Simulation summary

At the WC level, AuGeSc [P6<sub>3</sub>mc, #186] (under an applied pressure of 10 GPa) (remark: doubtful) shows a mean density of states in a window of roughly ±0.2 eV centred on E<sub>F</sub> of 0.197 states/eV per atom. According to DFT-PBEsol, B1 MgS (-1% equibiaxial strain in (001)) has a lowest zone-center optical phonon frequency (negative if imaginary) of 227.9 cm⁻¹, an average κ<sub>L</sub> at 300 K of 20.68 W/m-K, an in-plane (⊥ c) lattice thermal conductivity at 300 K of 21.64 W/m-K, a c-axis phonon thermal conductivity κ<sub>ph</sub> at T = 300 K of 18.74 W/m-K and an average lattice thermal conductivity of the isotopically pure crystal at 300 K of 21.78 W/m-K. According to PET-MAD-S 1.6 (machine-learned potential), Al<sub>2</sub>BGaN<sub>4</sub> [I-42m, #121] has an incompressibility of 224 GPa. According to rigid-ion Morse (force field), B3 OZn (+2.25% equibiaxial strain in (001)) has a strain energy per atom of 2.563 meV/atom and a mean in-plane stress σ<sub>∥</sub> (positive = tensile) of 1.468 GPa. At the DFT-PBEsol level, B2 AlRu (remark: without LO-TO splitting) shows a maximum zone-center phonon frequency (no LO-TO splitting) of 322 cm⁻¹. According to DFT-PBE, AuSn2 [Fm-3m] has a mean density of states in a window of roughly ±0.2 eV centred on E<sub>F</sub> of 0.565 states/eV per atom and an average band velocity magnitude at E<sub>F</sub> of 9.361 10⁵ m/s. At the PET-OMat-S (machine-learned potential) level, N<sub>4</sub>NbTi<sub>3</sub> [Pm-3m, #221] shows an incompressibility of 270 GPa. According to DFT-PBE, Hg<sub>4</sub>S<sub>3</sub>Te [P-43m, #215] has a mean atomic volume of 29 Å³ per atom. At the DFT (LDA) level, TiRu2 [I4/mcm] (on the lattice of TiSb2) shows a mean density of states in a window of roughly ±0.4 eV centred on E<sub>F</sub> of 1.680 states/eV per atom. According to DFT-PBEsol, B2NP [P-4m2] (-0.5% uniaxial strain along [001]) has an aggregate shear-wave velocity V<sub>S</sub> of 8.179 km s⁻¹ and a Debye characteristic temperature from elastic data of 1306 K. According to DFT-HSE06, KLiTe [P4/nmm, #129] (+2% uniaxial deformation along [001]) has a calculated minimum direct band gap of 3.181 eV. According to DFT-PBEsol, NiAs-type TeZr has a mean density of states in a window of roughly ±0.2 eV centred on E<sub>F</sub> of 0.357 states/eV per atom, an in-plane Drude plasma frequency of 2.650 eV, a ⟨ρλ⟩ (orientational average) of 34.48 10⁻¹⁶ Ω m², an in-plane ρ<sub>0</sub> × λ (⊥ c) of 35.80 10⁻¹⁶ Ω m² and a ρ<sub>0λ</sub> along c of 32.11 10⁻¹⁶ Ω m².